formula; case; method; remark; ⁶⁷Zn quadrupole coupling C_Q (eQV_zz/h) [MHz]
amorphous InGaZnO4 of low density (5.53 g/cm³); "Zn atom (bonded to 4 O; to 3 O without the defect; 3.53 Å from the defect) at an O vacancy holding one H (charge +1; as H on metal; the missing O was bonded to 2 In, 1 Ga and 1 Zn; nearest metals Ga at 1.8 Å, In at 2.2 Å, In at 2.6 Å, Zn at 3.6 Å and Zn at 3.7 Å)"; LAK on r2SCAN geometries; "such values missed their lab check; a learned potential made the glass; includes a lasting rearrangement of the glass"; -32.8